{"compound": "MnLi2F4", "space_group": "Imma, #74", "method": "r2SCAN+U", "formation energy from the elements [eV per atom]": -3.0}
{"compound": "Al3Ni5", "space_group": "R-3m, #166", "method": "r2SCAN", "formation energy from the elements [eV per atom]": -0.5}
{"compound": "Sr2NiSe3O9", "space_group": "P-1, #2", "method": "r2SCAN+U", "formation energy from the elements [eV per atom]": -1.8}
{"compound": "Sr3MnAsF5", "space_group": "R3m", "method": "r2SCAN", "formation energy from the elements [eV per atom]": -3.3}
{"compound": "Lu4O5S", "space_group": "P-3m1, #164", "method": "PBE", "formation energy from the elements [eV per atom]": -3.3}
{"compound": "TcBa2O4", "space_group": "Pbam, #55", "method": "HSE06", "formation energy from the elements [eV per atom]": -2.2}
{"compound": "Gd2RbCl7", "space_group": "Cmmm, #65", "method": "r2SCAN", "formation energy from the elements [eV per atom]": -2.5}
{"compound": "MnBiS2Cl", "space_group": "Pnma, #62", "method": "r2SCAN", "formation energy from the elements [eV per atom]": -0.9}
{"compound": "La3Sn2I", "space_group": "C2/m", "method": "PBE", "formation energy from the elements [eV per atom]": -0.9}
{"compound": "Ho2NiMnO6", "space_group": "P21/c", "method": "r2SCAN+U", "formation energy from the elements [eV per atom]": -2.9}
{"compound": "AlZnGd", "space_group": "P6_3/mmc, #194", "method": "r2SCAN", "formation energy from the elements [eV per atom]": -0.5}
{"compound": "TiCo8S8", "space_group": "Fm-3m, #225", "method": "PBEsol", "formation energy from the elements [eV per atom]": -0.6}